DFT results

Task: estimate the r²SCAN shifted to the HSE06 gap result for Cu2 S3 Si1 (space group Fdd2).
Answer: static refractive index n(0) 2.68, optical dielectric constant 7.16, 589 nm refractive index 2.92, optical anisotropy Δn in the long-wavelength limit 0.008, double refraction for 589 nm light 0.037 and photon energy hν at the 1 per micron onset of direct absorption 2.41 eV

Task: estimate the r²SCAN shifted to the HSE06 gap result for Sr2HoNbO6 (space group P21/c).
Answer: static refractive index n(0) 2.01, optical dielectric constant 4.03, 589 nm refractive index 2.05, optical anisotropy Δn in the long-wavelength limit 0.009, double refraction for 589 nm light 0.010 and Abbe coefficient 32

Task: estimate the r²SCAN+U shifted to the HSE06 gap result for Ge1 Mn1 O12 S3 (space group R3c).
Answer: static refractive index n(0) 1.63, optical dielectric constant 2.67, 589 nm refractive index 1.65, optical anisotropy Δn in the long-wavelength limit 0.002, double refraction for 589 nm light 0.002 and Abbe coefficient 60

Q: What does r²SCAN shifted to the HSE06 gap give for F8 Li2 Pa1 Sr1 (space group I$\bar{4}$)?
A: The static refractive index n(0) is 1.48, the optical dielectric constant is 2.18, the 589 nm refractive index is 1.49, the optical anisotropy Δn in the long-wavelength limit is 0.020, the double refraction for 589 nm light is 0.021 and the Abbe coefficient is 89.

Task: estimate the r²SCAN+rVV10 shifted to the HSE06 gap result for Cl4 H1 Rb5 (space group Immm).
Answer: static refractive index n(0) 1.56, optical dielectric constant 2.42, 589 nm refractive index 1.58, optical anisotropy Δn in the long-wavelength limit 0.003, double refraction for 589 nm light 0.005 and Abbe coefficient 36

Q: What does r²SCAN shifted to the HSE06 gap give for ordered Sr$_{0.5}$Ca$_{0.5}$F$_2$ (space group I4$_1$/amd)?
A: The static refractive index n(0) is 1.46, the optical dielectric constant is 2.14, the 589 nm refractive index is 1.47, the optical anisotropy Δn in the long-wavelength limit is 0.001, the double refraction for 589 nm light is 0.001 and the Abbe coefficient is 110.

Task: estimate the r²SCAN shifted to the HSE06 gap result for Li1 O8 Pt1 S2 (space group C2/m).
Answer: static refractive index n(0) 1.87, optical dielectric constant 3.50, 589 nm refractive index 1.94, optical anisotropy Δn in the long-wavelength limit 0.069, double refraction for 589 nm light 0.093 and photon energy hν at the 1 per micron onset of direct absorption 2.85 eV

Task: estimate the r²SCAN shifted to the HSE06 gap result for I1 O8 P2 U1 (space group C2/m).
Answer: static refractive index n(0) 1.78, optical dielectric constant 3.16, 589 nm refractive index 1.93, optical anisotropy Δn in the long-wavelength limit 0.193, double refraction for 589 nm light 0.320 and photon energy hν at the 1 per micron onset of direct absorption 2.19 eV

Q: What does r²SCAN+U shifted to the HSE06 gap give for F6 Rb1 Sr1 V1 (space group Imma)?
A: The static refractive index n(0) is 1.46, the optical dielectric constant is 2.12, the 589 nm refractive index is 1.47, the optical anisotropy Δn in the long-wavelength limit is 0.044, the double refraction for 589 nm light is 0.047 and the Abbe coefficient is 80.

Q: What does r²SCAN+rVV10 shifted to the HSE06 gap give for C6H15AgF6N3P (space group P-1)?
A: The static refractive index n(0) is 1.57, the optical dielectric constant is 2.48, the 589 nm refractive index is 1.59, the optical anisotropy Δn in the long-wavelength limit is 0.028, the double refraction for 589 nm light is 0.031 and the Abbe coefficient is 66.

Task: estimate the r²SCAN+rVV10 shifted to the HSE06 gap result for C$_{13}$H$_{14}$BN$_3$O (space group P1).
Answer: static refractive index n(0) 1.66, optical dielectric constant 2.76, 589 nm refractive index 1.69, optical anisotropy Δn in the long-wavelength limit 0.189, double refraction for 589 nm light 0.208 and Abbe coefficient 36

Q: What does r²SCAN shifted to the HSE06 gap+SOC give for At2 Sn2 Te1 (space group R$\bar{3}$m)?
A: The static refractive index n(0) is 4.21, the optical dielectric constant is 17.7, the 589 nm refractive index is 5.30, the optical anisotropy Δn in the long-wavelength limit is 0.477, the double refraction for 589 nm light is 0.362 and the photon energy hν at the 1 per micron onset of direct absorption is 0.85 eV.

Task: estimate the r²SCAN+U shifted to the HSE06 gap result for F5 Sr1 Ti1 (space group C2/c).
Answer: static refractive index n(0) 1.54, optical dielectric constant 2.36, 589 nm refractive index 1.55, optical anisotropy Δn in the long-wavelength limit 0.024, double refraction for 589 nm light 0.026 and Abbe coefficient 69

Q: What does r²SCAN shifted to the HSE06 gap give for half-Heusler ZrNiGe (space group F-43m)?
A: The static refractive index n(0) is 4.24, the optical dielectric constant is 17.9, the 589 nm refractive index is 5.36, the photon energy hν at the 1 per micron onset of direct absorption is 1.43 eV, the calculated absorption onset relative to the band gap is 0.61 eV and the photon energy hν at the 10 per micron onset of direct absorption is 1.69 eV.

Task: estimate the r²SCAN+rVV10 shifted to the HSE06 gap result for (NH$_4$)$_2$Zn$_2$P$_6$O$_{18}$·8H$_2$O (space group P$\bar{1}$).
Answer: static refractive index n(0) 1.53, optical dielectric constant 2.34, 589 nm refractive index 1.54, optical anisotropy Δn in the long-wavelength limit 0.037, double refraction for 589 nm light 0.038 and Abbe coefficient 85

Q: What does r²SCAN+rVV10 shifted to the HSE06 gap give for Fr2 Pd1 Te2 (space group Immm)?
A: The static refractive index n(0) is 2.63, the optical dielectric constant is 6.92, the 589 nm refractive index is 3.76, the optical anisotropy Δn in the long-wavelength limit is 0.817, the double refraction for 589 nm light is 2.622 and the photon energy hν at the 1 per micron onset of direct absorption is 2.08 eV.

Q: What does r²SCAN shifted to the HSE06 gap give for KH2PO2 (space group C2/c)?
A: The static refractive index n(0) is 1.54, the optical dielectric constant is 2.38, the 589 nm refractive index is 1.56, the optical anisotropy Δn in the long-wavelength limit is 0.049, the double refraction for 589 nm light is 0.050 and the Abbe coefficient is 60.

Task: estimate the r²SCAN shifted to the HSE06 gap result for Ag3 Ca2 O6 Ta1 (space group C2/m).
Answer: static refractive index n(0) 2.13, optical dielectric constant 4.55, 589 nm refractive index 2.22, optical anisotropy Δn in the long-wavelength limit 0.014, double refraction for 589 nm light 0.027 and Abbe coefficient 17

Q: What does r²SCAN+rVV10 shifted to the HSE06 gap give for BaPrAlSe4 (space group P21/m)?
A: The static refractive index n(0) is 2.44, the optical dielectric constant is 5.93, the 589 nm refractive index is 2.59, the optical anisotropy Δn in the long-wavelength limit is 0.067, the double refraction for 589 nm light is 0.057 and the photon energy hν at the 1 per micron onset of direct absorption is 3.05 eV.

Task: estimate the r²SCAN+rVV10 shifted to the HSE06 gap result for Ca3 La1 Sb3 (space group P2$_1$3).
Answer: static refractive index n(0) 3.44, optical dielectric constant 11.8, 589 nm refractive index 4.41, photon energy hν at the 1 per micron onset of direct absorption 1.30 eV, calculated absorption onset relative to the band gap 0.08 eV and photon energy hν at the 10 per micron onset of direct absorption 1.74 eV

Task: estimate the r²SCAN shifted to the HSE06 gap result for Ag2 Cu3 F8 (space group C2/m).
Answer: static refractive index n(0) 1.62, optical dielectric constant 2.64, 589 nm refractive index 1.65, optical anisotropy Δn in the long-wavelength limit 0.092, double refraction for 589 nm light 0.110 and Abbe coefficient 28

Q: What does r²SCAN shifted to the HSE06 gap give for Am1 Na1 O6 Ra2 (space group Fm$\bar{3}$m)?
A: The static refractive index n(0) is 2.01, the optical dielectric constant is 4.06, the 589 nm refractive index is 2.06, the Abbe coefficient is 28, the photon energy hν at the 1 per micron onset of direct absorption is 4.44 eV and the calculated absorption onset relative to the band gap is 0.72 eV.

Q: What does r²SCAN+U+rVV10 shifted to the HSE06 gap give for (H3O)Fe(H5O2)F5·2H2O (space group Pc)?
A: The static refractive index n(0) is 1.45, the optical dielectric constant is 2.10, the 589 nm refractive index is 1.46, the optical anisotropy Δn in the long-wavelength limit is 0.019, the double refraction for 589 nm light is 0.018 and the Abbe coefficient is 61.

Task: estimate the r²SCAN+rVV10 shifted to the HSE06 gap result for Au1 I2 K3 (space group Immm).
Answer: static refractive index n(0) 1.87, optical dielectric constant 3.50, 589 nm refractive index 1.95, optical anisotropy Δn in the long-wavelength limit 0.005, double refraction for 589 nm light 0.014 and Abbe coefficient 14

Task: estimate the r²SCAN shifted to the HSE06 gap result for B4 O12 Sc3 Tm1 (space group P$\bar{1}$).
Answer: static refractive index n(0) 1.80, optical dielectric constant 3.23, 589 nm refractive index 1.82, optical anisotropy Δn in the long-wavelength limit 0.065, double refraction for 589 nm light 0.067 and Abbe coefficient 55

Q: What does r²SCAN shifted to the HSE06 gap give for Cu1 H3 Li1 Na1 (space group P2$_1$/m)?
A: The static refractive index n(0) is 1.97, the optical dielectric constant is 3.88, the 589 nm refractive index is 2.08, the optical anisotropy Δn in the long-wavelength limit is 0.308, the double refraction for 589 nm light is 0.423 and the Abbe coefficient is 11.

Task: estimate the r²SCAN+rVV10 shifted to the HSE06 gap result for SnSiTe3 (space group C2/m).
Answer: static refractive index n(0) 4.00, optical dielectric constant 16.0, 589 nm refractive index 3.46, optical anisotropy Δn in the long-wavelength limit 0.705, double refraction for 589 nm light 2.143 and photon energy hν at the 1 per micron onset of direct absorption 0.65 eV

Task: estimate the r²SCAN shifted to the HSE06 gap result for AgPdF6 (space group Cc).
Answer: static refractive index n(0) 2.07, optical dielectric constant 4.28, 589 nm refractive index 2.29, optical anisotropy Δn in the long-wavelength limit 0.104, double refraction for 589 nm light 0.124 and photon energy hν at the 1 per micron onset of direct absorption 2.39 eV

Q: What does r²SCAN+rVV10 shifted to the HSE06 gap give for Au1 I3 La4 O4 (space group Amm2)?
A: The static refractive index n(0) is 2.36, the optical dielectric constant is 5.55, the 589 nm refractive index is 2.49, the optical anisotropy Δn in the long-wavelength limit is 0.068, the double refraction for 589 nm light is 0.080 and the Abbe coefficient is 13.

Q: What does r²SCAN shifted to the HSE06 gap give for Na1 O8 Pr1 W2 (space group C2/m)?
A: The static refractive index n(0) is 2.02, the optical dielectric constant is 4.06, the 589 nm refractive index is 2.06, the optical anisotropy Δn in the long-wavelength limit is 0.041, the double refraction for 589 nm light is 0.046 and the Abbe coefficient is 31.

Q: What does r²SCAN+rVV10 shifted to the HSE06 gap give for C$_{18}$H$_{18}$N$_4$O$_4$ (space group P$\bar{1}$)?
A: The static refractive index n(0) is 1.85, the optical dielectric constant is 3.44, the 589 nm refractive index is 1.94, the optical anisotropy Δn in the long-wavelength limit is 0.587, the double refraction for 589 nm light is 0.728 and the Abbe coefficient is 12.

Q: What does r²SCAN+rVV10 shifted to the HSE06 gap give for Ba2 Np1 S4 (space group Pbam)?
A: The static refractive index n(0) is 2.24, the optical dielectric constant is 5.04, the 589 nm refractive index is 2.37, the optical anisotropy Δn in the long-wavelength limit is 0.084, the double refraction for 589 nm light is 0.143 and the photon energy hν at the 1 per micron onset of direct absorption is 2.55 eV.